Simulation summary

* TlAgF2 (R-3m): DFT-r2SCAN magnetic moment 0.00 μB/atom
* Al₂Fe₆HfZr₃ (P3m1, No. 156): DFT-r2SCAN ρ_calc 7.67 g cm⁻³, formation energy with respect to competing phases 6 meV per atom, cohesive energy (E_coh) 5.20 eV atom⁻¹, D(E_F) 0.53 per eV per atom
* Cu2MgRe2Cl12 (P2): r²SCAN+rVV10 shear modulus G 9 GPa, Young's modulus E 23 GPa
* HgLa₄N₃₀Y₂₆ (Pmmm, No. 47): DFT-r2SCAN average volume per atom 16.0 Å³/atom
* Cl₃RbSn (P2₁, No. 4): r²SCAN+rVV10 average volume per atom 29.8 Å³/atom
* KO₂Ti (R3̄m, No. 166), (0001) face: RPBE RPBE-calculated hydrogen adsorption energy ΔE_H* -0.04 eV, *OH adsorption energy ΔE from RPBE -1.24 eV, DFT-RPBE adsorption energy of atomic hydrogen minus that of OH 1.20 eV
* Lu₂O₇S₂Ti₃ (Cmc2₁, No. 36): DFT-HSE06 average volume per atom 14.4 Å³/atom
* LaO₄Pa (I4₁/amd, No. 141): DFT-HSE06 average volume per atom 13.8 Å³/atom
* Ca₂HfO₄ (P6̄2m, No. 189): DFT-HSE06 calculated band-gap energy 4.67 eV
* ZrGa2 (Cmmm), (100) surface: DFT-r2SCAN work function 3.91 eV
* reedmergnerite (BNaO₈Si₃), (11̄0) face: r²SCAN+rVV10 E_vac − E_VBM (semilocal DFT) 7.57 eV, semi-local DFT electron affinity (EA) 1.57 eV
* AgAuHg₂S₄SeSi (P2₁, No. 4): DFT-r2SCAN magnetic moment 0.00 μB/atom
* 1T-Li₂NiO₂: r²SCAN+U shear modulus G 83 GPa, Young's modulus E 206 GPa
* BaSn2Bi (R-3m), (02-21) surface: r²SCAN+rVV10 E_surf 0.58 J/m²
* Dy₂NiSi₆ (Cmce, No. 64): DFT-r2SCAN ρ_calc 5.91 g cm⁻³, formation energy with respect to competing phases 15 meV per atom, D(E_F) 0.20 per eV per atom
* LaMgO₆TeTl (P4/nmm, No. 129): r²SCAN+rVV10 average volume per atom 12.7 Å³/atom
* Al₃GaP₄ (Pmn2₁, No. 31): DFT-HSE06 calculated minimum vertical gap between the valence and conduction bands 2.52 eV, bandgap calculated with spin–orbit coupling (SOC) 2.30 eV
* Pb2SnO4 (P42/mbc): r²SCANh calculated band-gap energy 3.36 eV
* IrSn₂ (Cmce, No. 64), (111) face: DFT-r2SCAN E_surf 1.00 J/m²
* C₇PbSnTa₆Zr₃ (P3m1, No. 156), face: (1 0 6): DFT-r2SCAN weighted surface energy of the Wulff shape 0.68 J/m², dominant facet family's share of the equilibrium crystal shape (ECS) area 71 %, Wulff shape flatness 5.41, crystal elongation from the Wulff construction 1, Wulff shape sphericity Ψ 0.57, 5 nm particle formation energy -0.573 eV atom⁻¹
* Ba₂MgO₈Si₂Sr (P3̄m1, No. 164): DFT-r2SCAN magnetic moment 0.00 μB/atom
* Al₁₆O₂₃ (P1, No. 1): DFT-r2SCAN enthalpy of formation -3.19 eV atom⁻¹
* Br₃Cl₇TeW₆ (R32, No. 155), (101̄4) face: r²SCAN+rVV10 E_surf 0.33 J/m²
* TaGa2Al (I-4m2): r²SCAN+rVV10 shear modulus G 107 GPa, Young's modulus E 260 GPa